Relaxed structures from a DFT study of interstitial Cl near the interface of HfO2/SiO2 on Si(001) (model 2)

They can include metastable forms and reference structures, such as a clean host or a free molecule. Learned potentials proposed many of the starting structures, and made any amorphous part.

A periodic cell (ClH4Hf33O130Si122, charge -1), relaxed in r2SCAN:
290
Lattice="10.8885 0 0 0 10.8885 0 -0.2638 -0.329 39.0348" pbc="T T T"
O 7.94 7.981 0.206
O 2.646 2.581 0.339
O 2.721 8.067 0.252
Si 7.317 1.609 0.643
Si 1.636 6.885 0.569
Si 9.009 9.175 0.558
Si 1.552 1.424 0.688
Si 8.935 3.433 0.705
Si 6.819 6.878 0.667
Si 3.83 9.19 0.71
Si 3.74 3.709 0.764
Si 10.762 8.014 1.723
Si 5.438 2.519 1.85
Si 10.749 2.529 1.927
Si 8.002 5.232 1.903
Si 2.609 5.308 2.042
Si 2.648 10.73 2.005
Si 5.348 8.036 2.066
Si 8.078 10.754 2.05
Si 9.442 6.633 3.189
Si 1.204 9.338 3.242
Si 4.064 1.2 3.297
Si 1.19 3.938 3.315
Si 6.67 3.914 3.317
Si 9.507 1.153 3.379
Si 4.004 6.629 3.385
Si 6.679 9.429 3.394
Si 2.64 2.574 4.619
Si 2.587 8.009 4.647
Si 8.096 7.999 4.621
Si 8.081 2.554 4.652
Si 5.344 5.253 4.72
Si 10.748 5.309 4.662
Si 10.829 10.677 4.713
Si 5.325 10.754 4.752
Si 1.31 1.192 6.011
Si 9.413 3.927 6.029
Si 1.248 6.647 6.022
Si 6.73 6.642 6.013
Si 9.432 9.339 6.046
Si 3.943 9.36 6.044
Si 6.723 1.222 6.053
Si 3.966 3.911 6.057
Si 5.363 2.573 7.412
Si 10.812 2.555 7.355
Si 2.608 5.295 7.394
Si 8.065 5.288 7.396
Si 5.339 7.991 7.37
Si 10.794 7.99 7.406
Si 2.621 10.729 7.416
Si 8.068 10.723 7.393
Si 4.006 1.195 8.748
Si 9.443 1.208 8.735
Si 1.258 3.921 8.743
Si 6.701 9.345 8.739
Si 6.717 3.946 8.783
Si 3.979 6.649 8.766
Si 9.427 6.635 8.76
Si 1.254 9.36 8.771
Si 2.651 2.572 10.08
Si 8.125 2.597 10.12
Si 5.343 5.299 10.139
Si 10.771 5.266 10.111
Si 2.627 8.019 10.148
Si 8.064 7.993 10.115
Si 5.352 10.709 10.094
Si 10.746 10.699 10.107
Si 1.256 1.196 11.367
Si 6.752 1.185 11.392
Si 4.003 3.909 11.486
Si 1.219 6.633 11.462
Si 6.72 6.651 11.507
Si 9.388 9.347 11.514
Si 4.01 9.387 11.51
Si 9.461 3.954 11.563
Si 2.579 -0.102 12.768
Si 0.011 2.531 12.81
Si 5.433 2.51 12.768
Si 2.594 5.284 12.795
Si 8.026 10.755 12.846
Si 8.042 5.307 12.937
Si 5.41 8.049 12.88
Si 10.733 7.956 12.869
Si 9.483 1.199 14.123
Si 3.96 1.266 14.103
Si 3.991 6.639 14.107
Si 1.254 9.375 14.103
Si 1.361 3.861 14.236
Si 6.716 3.826 14.252
Si 6.658 9.497 14.332
Si 9.34 6.704 14.377
Si 4.947 4.911 15.332
Si 3.379 3.13 15.443
Si 10.538 4.942 15.397
Si 2.795 8.184 15.385
Si 10.645 10.556 15.447
Si 8.369 2.673 15.556
Si 4.868 10.559 15.559
Si 8.273 8.48 15.711
O 9.416 3.874 15.918
O 3.864 9.31 15.916
O 9.525 9.488 16.023
H 0.409 0.306 16.623
O 0.465 5.337 16.728
H 5.251 5.262 16.749
O 2.067 7.489 16.659
O 5.044 0.421 17.002
O 8.044 1.9 16.951
O 3.785 2.726 17.01
O 7.551 8.338 17.188
Si 1.188 6.482 17.555
Si 4.641 1.702 17.933
O 0.005 7.337 18.234
Si 7.604 1.473 18.461
O 7.549 10.725 18.511
O 6.081 2.089 18.611
O 2.155 5.649 18.555
Si 7.578 9.112 18.629
O 3.884 7.475 19.099
O 3.587 1.511 19.174
O 8.914 8.647 19.413
O 4.199 9.998 19.425
O 6.334 8.53 19.519
O 8.649 2.045 19.558
Si 10.342 7.907 19.636
Si 3.082 6.216 19.741
Si 4.761 8.569 19.908
Si 3.638 0.348 20.272
O 4.203 5.208 20.276
O 0.588 8.783 20.308
O 10.464 3.835 20.575
O 9.946 6.609 20.59
Si 9.651 2.428 20.826
O 6.805 5.802 20.819
O 2.024 6.587 20.938
O 2.222 -0.104 20.962
O 10.734 1.177 21.006
Si 5.425 5.142 21.339
O 4.58 0.704 21.52
O 4.264 8.4 21.456
O 5.552 3.588 21.718
O 6.983 10.466 21.706
Hf 8.274 6.705 21.773
Hf 1.949 8.531 21.769
Si 1.012 0.566 21.941
Hf 0.264 5.26 21.859
O 8.774 2.48 22.194
O 9.13 8.644 22.222
Si 5.714 0.23 22.529
O 6.852 7.985 22.689
Si 7.744 9.383 22.665
O 0.668 10.039 22.706
O 5.088 5.809 22.83
O 1.675 1.599 22.94
O 9.24 5.455 22.874
O 0.581 7.389 22.999
O 0.026 3.704 23.057
O 2.051 5.053 23.146
O 6.137 1.501 23.45
O 2.936 8.23 23.564
Hf 5.432 3.495 23.661
Hf 4.94 7.739 23.674
O 5.429 10.007 23.709
Hf 9.15 3.349 23.95
O 8.225 10.129 24.017
Hf 1.649 3.219 24.141
Hf 10.37 8.904 24.09
O 3.692 2.769 24.31
O 7.23 4.006 24.276
Hf 1.964 6.594 24.505
O 8.953 7.77 25.019
Hf 6.738 0.377 25.229
O -0.091 2.436 25.227
O 3.83 6.559 25.193
O 8.3 1.871 25.274
O 0.642 5.249 25.346
O 6.163 7.519 25.331
O 0.127 10.293 25.443
O 0.666 7.856 25.642
O 5.225 4.345 25.853
O 9.114 4.498 25.933
O 5.851 1.942 26.095
O 2.086 3.398 26.147
Hf 9.975 6.361 26.149
Hf 9.837 0.852 26.305
Hf 3.921 2.657 26.432
Hf 7.187 3.601 26.404
O 5.757 10.024 26.459
O 8.253 10.468 26.53
Hf 7.464 8.552 26.554
Hf 5.17 6.253 26.78
Hf 0.255 3.724 27.046
O 3.301 0.866 27.16
Hf 1.274 9.493 27.199
O 3.131 8.699 27.301
O 6.865 5.235 27.52
O 8.949 7.535 27.526
O 9.745 2.346 27.692
O 0.064 0.064 27.904
O -0.128 5.574 27.877
O 6.199 7.758 27.912
O 3.807 6.09 28.233
Hf 4.553 10.032 28.169
O 7.241 2.779 28.289
O 3.878 3.356 28.318
O 1.144 2.668 28.501
O 0.763 8.083 28.506
O 6.485 10.045 29.118
Hf 2.841 1.687 29.15
O 2.405 10.247 29.17
O 4.666 0.823 29.326
Hf 9.932 7.145 29.328
Hf 2.727 7.608 29.254
Hf 10.499 1.363 29.474
Hf 7.181 4.463 29.538
O 8.614 0.736 29.632
Hf 6.622 1.252 29.575
O 8.885 5.448 29.736
O 4.419 8.555 29.708
Hf 4.101 4.641 29.978
O 5.897 5.949 29.972
Hf 6.353 8.043 30.018
O 8.507 8.359 30.142
O 5.67 3.14 30.254
O 1.439 1.229 30.521
O 2.686 5.944 30.485
O 2.896 3.165 30.776
O 10.5 10.413 30.765
O 10.494 2.864 31.017
O -0.148 6.44 31.007
O 1.883 8.218 31.051
Hf 8.534 10.28 31.238
Hf 1.681 10.204 31.258
O 7.859 3.8 31.355
O 7.005 1.09 31.515
Hf 9.695 4.712 31.563
O 6.748 9.261 31.686
Hf 1.382 2.703 32.029
O 4.897 4.67 32.109
Hf 1.579 6.526 32.23
O 3.295 10.538 32.211
Hf 6.062 2.789 32.328
O 5.567 7.31 32.385
O 0.832 4.579 32.484
O 0.912 0.757 32.882
O 4.56 1.639 32.867
Si 4.795 5.994 33.058
Si 6.155 8.696 33.096
O 8.876 10.327 33.208
O 9.022 5.415 33.268
O 3.258 6.356 33.283
Si 4.181 0.191 33.605
O 0.603 7.586 33.578
O 5.054 9.659 33.69
O 6.624 3.409 34.099
O 7.38 8.445 34.143
Si 1.439 0.875 34.404
O 1.529 2.583 34.382
O 5.625 5.815 34.424
O 2.822 0.152 34.593
Si 8.555 9.523 34.574
Si 9.242 5.16 34.834
O 10.164 3.813 34.992
Si 6.41 4.59 35.144
Si 0.051 7.63 35.075
O 9.911 8.867 35.193
Cl 5.275 0.91 35.47
Si 0.778 3.562 35.512
O 10.072 6.343 35.528
O 0.44 0.462 35.6
O 1.636 4.891 35.737
O 7.873 5.038 35.675
O 7.984 10.386 35.832
O 1.34 7.543 36.1
O 5.495 4.306 36.448
Si 1.926 6.16 36.721
O 0.683 2.697 36.881
O 3.538 6.182 36.934
Si 0.118 1.181 37.014
Si 8.308 -0.021 37.32
O 9.419 1.165 37.261
Si 4.688 5.187 37.514
O 1.143 5.87 38.137
O 7.051 0.602 38.162
O 8.983 9.646 38.191
O 0.827 0.468 38.285
H 9.039 3.536 38.369
O 3.96 4.1 38.447
O 5.746 6.06 38.382
H 4.198 9.45 38.538

A periodic cell (ClH4Hf33O130Si122, charge +2, net moment 1 μB), relaxed in r2SCAN:
290
Lattice="10.8885 0 0 0 10.8885 0 -0.2638 -0.329 39.0348" pbc="T T T"
Si 4.081 3.079 0.045
O 7.991 8.006 0.178
O 2.746 8.103 0.213
O 2.559 2.792 0.545
Si 1.65 6.939 0.499
Si 9.073 9.183 0.501
Si 7.443 1.591 0.618
Si 6.85 6.922 0.625
Si 1.562 1.49 0.741
Si 8.992 3.46 0.658
Si 3.86 9.225 0.663
Si 10.803 8.034 1.739
Si 5.523 2.458 1.79
Si 8.031 5.257 1.841
Si 10.741 2.554 1.949
Si 5.384 8.081 2.03
Si 8.162 10.74 2.03
Si 2.693 10.758 1.981
Si 2.494 5.486 2.125
Si 6.681 3.946 3.24
Si 9.469 6.634 3.157
Si 1.244 9.377 3.221
Si 4.121 1.201 3.261
Si 1.239 3.92 3.292
Si 9.523 1.168 3.389
Si 4.066 6.662 3.358
Si 6.732 9.44 3.365
Si 2.708 2.575 4.601
Si 8.076 2.579 4.619
Si 10.79 5.335 4.637
Si 2.598 8.035 4.632
Si 8.134 8.001 4.602
Si 5.378 5.259 4.694
Si -0.024 10.694 4.707
Si 5.379 10.769 4.727
Si 1.352 1.207 5.988
Si 6.752 1.241 6.039
Si 4.004 3.926 6.038
Si 9.444 3.932 5.988
Si 1.278 6.662 6.006
Si 6.764 6.651 5.987
Si 9.466 9.347 6.024
Si 3.994 9.373 6.013
Si -0.048 2.564 7.331
Si 5.391 2.585 7.404
Si 2.639 5.305 7.377
Si 8.102 5.296 7.37
Si 5.373 7.997 7.351
Si 10.821 8.002 7.398
Si 2.659 10.737 7.393
Si 8.101 10.735 7.373
Si 4.033 1.204 8.73
Si 9.474 1.218 8.711
Si 1.28 3.934 8.719
Si 9.452 6.643 8.741
Si 4.008 6.661 8.743
Si 1.289 9.372 8.748
Si 6.73 9.358 8.714
Si 6.752 3.957 8.759
Si 2.671 2.582 10.065
Si 8.151 2.601 10.106
Si 5.373 5.31 10.119
Si 10.796 5.274 10.1
Si 2.652 8.025 10.132
Si 8.085 8.003 10.102
Si 5.379 10.717 10.082
Si 10.779 10.711 10.092
Si 1.279 1.21 11.352
Si 6.773 1.194 11.376
Si 1.241 6.644 11.444
Si 4.027 3.923 11.457
Si 9.481 3.959 11.543
Si 6.737 6.662 11.49
Si 4.031 9.393 11.489
Si 9.412 9.36 11.489
Si 2.599 -0.097 12.765
Si 0.026 2.534 12.812
Si 5.452 2.524 12.759
Si 2.617 5.292 12.782
Si 8.047 10.762 12.838
Si 8.059 5.314 12.927
Si 10.751 7.966 12.858
Si 5.42 8.055 12.878
Si 9.501 1.199 14.117
Si 3.979 1.276 14.082
Si 4.006 6.642 14.102
Si 1.267 9.385 14.089
Si 6.734 3.838 14.239
Si 1.395 3.859 14.212
Si 6.671 9.504 14.31
Si 9.353 6.714 14.351
Si 4.978 4.928 15.339
Si 10.554 4.942 15.386
Si 2.795 8.183 15.392
Si 3.412 3.143 15.454
Si 10.663 10.56 15.457
Si 8.377 2.668 15.561
Si 4.874 10.563 15.569
Si 8.281 8.487 15.724
O 9.434 3.87 15.879
O 3.875 9.31 15.886
O 9.539 9.488 16.002
H 0.426 0.308 16.631
O 2.047 7.506 16.65
O 0.488 5.342 16.696
H 5.289 5.285 16.751
O 8.038 1.903 16.943
O 5.033 0.433 16.993
O 3.794 2.732 17.006
O 7.543 8.344 17.175
Si 1.182 6.486 17.559
Si 4.637 1.705 17.951
O -0.021 7.315 18.223
Si 7.6 1.468 18.464
O 2.16 5.645 18.531
O 7.533 10.722 18.483
O 6.08 2.092 18.603
Si 7.565 9.112 18.633
O 3.869 7.474 19.081
O 3.571 1.509 19.167
O 8.909 8.65 19.393
O 4.192 10.002 19.41
O 8.651 2.032 19.546
O 6.318 8.526 19.504
Si 10.325 7.893 19.634
Si 3.078 6.209 19.732
Si 4.743 8.567 19.896
O 4.204 5.198 20.245
Si 3.62 0.342 20.269
O 0.58 8.766 20.289
O 10.449 3.824 20.565
O 9.922 6.601 20.588
Si 9.643 2.416 20.825
O 6.801 5.795 20.801
O 2.015 6.568 20.922
O 2.206 -0.118 20.95
O 10.723 1.167 21.009
Si 5.422 5.126 21.312
O 4.238 8.394 21.44
O 4.56 0.707 21.511
O 5.553 3.571 21.689
O 6.959 10.467 21.712
Hf 8.256 6.69 21.779
Hf 1.937 8.514 21.755
Si 1.001 0.55 21.938
Hf 0.247 5.24 21.855
O 8.749 2.464 22.183
O 9.098 8.644 22.22
Si 5.682 0.227 22.532
O 6.818 7.969 22.667
Si 7.703 9.37 22.665
O 0.654 10.019 22.696
O 5.073 5.78 22.811
O 1.671 1.573 22.944
O 9.222 5.431 22.875
O 0.006 3.677 23.048
O 0.559 7.366 22.983
O 2.029 5.029 23.137
O 6.093 1.496 23.463
O 2.911 8.2 23.55
Hf 5.41 3.512 23.631
Hf 4.915 7.726 23.654
O 5.388 9.992 23.697
Hf 9.123 3.329 23.937
O 8.155 10.081 24.047
Hf 1.624 3.193 24.136
Hf 10.353 8.878 24.057
O 3.682 2.785 24.32
O 7.2 3.99 24.281
Hf 1.946 6.567 24.492
O 8.93 7.731 24.984
Hf 6.696 0.376 25.235
O -0.124 2.413 25.215
O 3.804 6.535 25.192
O 8.268 1.857 25.274
O 0.627 5.218 25.344
O 6.135 7.5 25.302
O 0.08 10.257 25.431
O 0.638 7.826 25.629
O 5.212 4.35 25.864
O 9.086 4.473 25.928
O 5.829 1.935 26.14
Hf 9.952 6.334 26.123
O 2.052 3.353 26.155
Hf 9.809 0.83 26.291
Hf 3.918 2.708 26.424
Hf 7.169 3.586 26.408
Hf 7.481 8.541 26.474
O 5.718 10.019 26.458
O 8.223 10.461 26.537
Hf 5.149 6.263 26.77
Hf 0.218 3.708 27.029
O 3.326 0.928 27.247
Hf 1.206 9.423 27.176
O 3.099 8.74 27.253
O 6.83 5.216 27.548
O 8.936 7.52 27.494
O 9.718 2.322 27.686
O 0.058 0.05 27.895
O -0.18 5.546 27.866
O 6.235 7.75 27.858
Hf 4.496 10.084 28.143
O 7.216 2.777 28.316
O 3.869 3.444 28.335
O 3.813 6.152 28.267
O 1.105 2.709 28.529
O 0.732 8.008 28.49
O 6.464 10.086 29.097
Hf 2.865 1.825 29.164
O 2.317 10.057 29.194
Hf 9.917 7.089 29.297
Hf 2.712 7.675 29.272
O 4.598 0.806 29.433
Hf 10.487 1.37 29.444
Hf 7.152 4.469 29.534
O 8.594 0.745 29.644
Hf 6.583 1.254 29.586
O 4.437 8.582 29.671
O 8.87 5.397 29.751
Hf 6.384 8.088 29.894
Hf 4.111 4.733 30.012
O 5.911 6.001 30.016
O 8.527 8.386 30.081
O 5.635 3.173 30.287
O 1.467 1.23 30.493
O 2.697 6 30.538
O 2.882 3.233 30.813
O 10.483 10.439 30.793
O 10.467 2.835 31.037
O -0.186 6.409 31.017
O 1.801 8.197 31.087
Hf 1.613 10.166 31.174
Hf 8.507 10.273 31.216
O 7.823 3.788 31.398
O 6.983 1.086 31.524
Hf 9.673 4.692 31.587
O 6.757 9.15 31.687
Hf 1.36 2.705 32.011
O 3.359 10.361 32.062
O 4.923 4.721 32.176
Hf 6.121 2.854 32.334
Hf 1.529 6.502 32.25
O 0.775 4.558 32.513
O 5.347 7.398 32.663
O 1.106 0.724 32.911
O 4.649 1.611 32.882
Si 6.16 8.721 33.141
Si 4.704 5.983 33.199
O 8.852 10.327 33.198
Si 4.176 0.128 33.274
O 8.972 5.364 33.307
O 3.137 6.222 33.404
O 0.523 7.578 33.579
O 5.301 9.944 33.759
O 6.511 3.29 34.234
O 7.382 8.426 34.181
Si 1.664 0.91 34.414
O 1.582 2.609 34.382
O 3.143 0.324 34.561
O 5.541 5.73 34.559
Si 8.539 9.532 34.562
Si 9.207 5.139 34.871
O 10.167 3.811 35.041
Si -0.009 7.639 35.076
Si 6.359 4.517 35.241
O 9.889 8.91 35.233
Si 0.797 3.574 35.498
O 0.755 0.405 35.648
O 10.004 6.36 35.553
O 1.635 4.912 35.725
O 7.843 4.96 35.723
O 7.92 10.428 35.798
O 1.302 7.568 36.085
O 5.465 4.256 36.595
Si 1.906 6.19 36.68
O 0.767 2.699 36.869
O 3.515 6.214 36.935
Si 0.263 1.163 36.989
O 9.553 1.108 37.135
Si 8.398 -0.02 37.256
Cl 4.157 1.518 37.493
Si 4.663 5.258 37.561
O 7.17 0.636 38.123
O 1.121 5.901 38.108
O 9.056 9.646 38.142
O 0.91 0.522 38.331
H 9.142 3.515 38.322
O 5.746 6.175 38.343
H 4.238 9.462 38.491
O 3.908 4.313 38.675

A periodic cell (ClH4Hf33O130Si122, charge +3), relaxed in r2SCAN:
290
Lattice="10.8885 0 0 0 10.8885 0 -0.2638 -0.329 39.0348" pbc="T T T"
Si 4.081 3.085 0.025
O 7.995 8.01 0.179
O 2.746 8.117 0.205
Si 1.646 6.954 0.469
Si 9.075 9.191 0.483
Si 7.445 1.597 0.594
O 2.565 2.802 0.551
Si 8.993 3.469 0.634
Si 6.85 6.929 0.61
Si 3.862 9.237 0.642
Si 1.564 1.5 0.727
Si 10.805 8.044 1.725
Si 5.527 2.462 1.771
Si 8.034 5.261 1.832
Si 10.739 2.563 1.937
Si 5.384 8.093 2.02
Si 8.164 10.749 2.015
Si 2.696 10.766 1.975
Si 2.489 5.5 2.102
Si 9.472 6.643 3.142
Si 4.128 1.209 3.245
Si 6.682 3.949 3.224
Si 1.245 9.384 3.208
Si 1.239 3.924 3.277
Si 4.07 6.669 3.342
Si 9.524 1.176 3.375
Si 6.735 9.449 3.35
Si 2.712 2.583 4.589
Si 8.075 2.586 4.612
Si 10.795 5.34 4.624
Si 2.601 8.039 4.62
Si 8.138 8.009 4.592
Si 5.382 5.265 4.681
Si -0.022 10.703 4.698
Si 5.382 10.777 4.718
Si 1.354 1.217 5.975
Si 6.752 1.249 6.031
Si 4.005 3.936 6.025
Si 9.444 3.94 5.975
Si 1.278 6.669 5.995
Si 6.765 6.659 5.972
Si 3.996 9.381 5.998
Si 9.467 9.356 6.014
Si -0.046 2.575 7.324
Si 5.375 8.006 7.344
Si 5.39 2.596 7.398
Si 2.641 5.314 7.371
Si 8.104 5.304 7.363
Si 10.822 8.01 7.391
Si 2.661 10.746 7.385
Si 8.104 10.743 7.37
Si 4.034 1.212 8.722
Si 9.476 1.229 8.703
Si 1.281 3.943 8.71
Si 6.754 3.965 8.749
Si 4.01 6.671 8.734
Si 9.452 6.652 8.734
Si 1.291 9.38 8.738
Si 6.731 9.366 8.707
Si 2.674 2.592 10.066
Si 8.151 2.608 10.105
Si 5.377 5.321 10.117
Si 10.797 5.283 10.101
Si 2.651 8.032 10.13
Si 8.086 8.012 10.103
Si 5.38 10.726 10.082
Si 10.785 10.723 10.091
Si 1.283 1.222 11.352
Si 6.771 1.204 11.375
Si 1.242 6.653 11.442
Si 4.03 3.936 11.45
Si 9.48 3.967 11.538
Si 6.737 6.672 11.489
Si 4.03 9.401 11.482
Si 9.415 9.374 11.482
Si 2.602 -0.088 12.777
Si 0.026 2.542 12.823
Si 5.453 2.538 12.767
Si 2.621 5.302 12.787
Si 8.049 10.772 12.845
Si 8.062 5.324 12.934
Si 10.753 7.979 12.862
Si 5.416 8.064 12.886
Si 9.503 1.205 14.123
Si 3.983 1.287 14.084
Si 4.007 6.649 14.11
Si 1.266 9.398 14.093
Si 1.41 3.859 14.21
Si 6.738 3.852 14.244
Si 9.357 6.725 14.348
Si 6.671 9.511 14.306
Si 4.989 4.947 15.359
Si 10.564 4.95 15.398
Si 2.788 8.189 15.413
Si 3.427 3.155 15.48
Si 10.668 10.572 15.476
Si 8.379 2.673 15.581
Si 4.873 10.573 15.591
Si 8.281 8.497 15.745
O 9.441 3.876 15.869
O 3.874 9.318 15.88
O 9.541 9.497 15.996
H 0.429 0.318 16.65
O 0.51 5.346 16.692
O 2.029 7.521 16.659
H 5.307 5.31 16.766
O 5.027 0.449 17
O 8.038 1.909 16.953
O 3.805 2.741 17.02
O 7.535 8.357 17.179
Si 1.183 6.488 17.585
Si 4.64 1.714 17.982
O -0.035 7.297 18.236
Si 7.607 1.473 18.487
O 2.18 5.649 18.53
O 7.528 10.728 18.479
O 6.087 2.101 18.612
Si 7.564 9.119 18.653
O 3.864 7.49 19.076
O 3.568 1.52 19.183
O 8.919 8.663 19.381
O 4.201 10.02 19.408
O 6.314 8.529 19.505
O 8.663 2.038 19.552
Si 3.089 6.219 19.743
Si 10.321 7.889 19.655
Si 4.738 8.58 19.901
O 4.226 5.217 20.242
Si 3.618 0.344 20.286
O 0.588 8.76 20.284
O 10.453 3.835 20.565
O 9.91 6.603 20.604
Si 9.652 2.43 20.842
O 6.816 5.792 20.821
O 2.018 6.568 20.924
O 2.202 -0.116 20.952
O 10.727 1.176 21.018
Si 5.43 5.134 21.329
O 4.232 8.406 21.439
O 4.562 0.71 21.522
O 5.543 3.578 21.701
O 6.956 10.463 21.704
Hf 8.26 6.682 21.821
Hf 1.934 8.514 21.772
Si 1.002 0.553 21.949
Hf 0.254 5.24 21.876
O 8.745 2.478 22.186
O 9.102 8.639 22.21
Si 5.689 0.226 22.537
O 6.824 7.976 22.683
Si 7.715 9.376 22.661
O 0.651 10.018 22.696
O 5.076 5.797 22.818
O 9.244 5.427 22.909
O 1.68 1.567 22.955
O 0.017 3.659 23.042
O 0.562 7.369 22.99
O 2.031 5.034 23.146
O 6.108 1.494 23.463
Hf 5.415 3.496 23.646
O 2.917 8.204 23.559
Hf 4.923 7.726 23.673
O 5.403 9.995 23.707
Hf 9.133 3.335 23.95
O 8.19 10.104 24.026
Hf 1.634 3.192 24.144
Hf 10.349 8.889 24.073
O 3.684 2.771 24.325
O 7.206 3.991 24.287
Hf 1.946 6.573 24.505
O 8.929 7.74 24.991
Hf 6.707 0.368 25.237
O -0.117 2.418 25.223
O 3.808 6.535 25.199
O 8.273 1.857 25.277
O 0.624 5.222 25.345
O 6.143 7.487 25.316
O 0.094 10.268 25.436
O 0.639 7.834 25.637
O 5.213 4.33 25.871
O 9.091 4.474 25.938
O 5.835 1.919 26.143
Hf 9.95 6.337 26.126
O 2.06 3.362 26.159
Hf 9.811 0.833 26.292
Hf 3.913 2.671 26.437
Hf 7.172 3.577 26.415
Hf 7.466 8.533 26.503
O 5.729 10.002 26.461
O 8.228 10.45 26.527
Hf 5.15 6.237 26.774
Hf 0.226 3.711 27.036
O 3.304 0.875 27.203
Hf 1.219 9.448 27.187
O 3.094 8.703 27.292
O 8.931 7.513 27.503
O 6.835 5.209 27.552
O 9.712 2.329 27.686
O 0.039 0.049 27.901
O -0.164 5.56 27.87
O 6.207 7.737 27.876
Hf 4.509 10.05 28.147
O 7.216 2.772 28.323
O 3.854 3.366 28.347
O 3.803 6.086 28.258
O 1.104 2.686 28.523
O 0.738 8.043 28.511
Hf 2.819 1.713 29.149
O 6.458 10.052 29.119
Hf 2.716 7.601 29.249
O 2.333 10.188 29.177
Hf 9.915 7.093 29.299
O 4.615 0.801 29.389
Hf 10.459 1.372 29.443
Hf 7.148 4.464 29.542
O 8.582 0.715 29.625
Hf 6.581 1.245 29.582
O 8.869 5.395 29.75
O 4.404 8.554 29.681
Hf 6.356 8.054 29.922
Hf 4.09 4.65 30.009
O 5.885 5.969 30.02
O 8.499 8.354 30.093
O 5.643 3.147 30.297
O 1.405 1.223 30.51
O 2.678 5.942 30.524
O 2.879 3.162 30.819
O 10.466 10.397 30.786
O 10.443 2.843 31.03
O -0.192 6.419 31.021
O 1.834 8.186 31.056
Hf 1.597 10.155 31.161
Hf 8.489 10.246 31.2
O 7.818 3.797 31.412
O 6.992 1.076 31.519
Hf 9.666 4.7 31.588
O 6.733 9.146 31.696
Hf 1.337 2.692 32.007
O 3.341 10.387 32.049
O 4.908 4.677 32.188
Hf 1.533 6.498 32.232
Hf 6.131 2.832 32.344
O 0.77 4.556 32.509
O 5.371 7.353 32.642
O 1.078 0.707 32.912
O 4.686 1.578 32.926
Si 6.147 8.692 33.144
Si 4.7 5.953 33.191
O 8.845 10.31 33.184
Si 4.165 0.105 33.282
O 8.969 5.376 33.313
O 3.137 6.221 33.395
O 0.529 7.585 33.564
O 5.253 9.883 33.772
O 6.536 3.282 34.245
O 7.372 8.415 34.188
Si 1.645 0.894 34.406
O 1.569 2.595 34.379
Si 8.534 9.52 34.546
O 3.121 0.305 34.563
O 5.524 5.711 34.565
Si 9.206 5.146 34.872
O 10.159 3.811 35.046
Si -0.006 7.641 35.057
Si 6.368 4.513 35.24
O 9.883 8.904 35.228
Si 0.793 3.57 35.486
O 0.736 0.398 35.649
O 10.021 6.357 35.552
O 1.643 4.902 35.715
O 7.844 4.977 35.732
O 7.923 10.432 35.782
O 1.309 7.572 36.069
O 5.477 4.251 36.607
Si 1.907 6.191 36.651
O 0.766 2.702 36.868
O 3.514 6.215 36.929
Si 0.257 1.169 36.981
Si 8.396 -0.014 37.235
O 9.548 1.12 37.15
Cl 4.147 1.524 37.48
Si 4.663 5.26 37.547
O 7.163 0.633 38.11
O 1.122 5.907 38.09
O 9.054 9.652 38.13
O 0.909 0.528 38.327
H 9.15 3.538 38.304
O 5.737 6.186 38.34
H 4.245 9.475 38.473
O 3.908 4.324 38.68
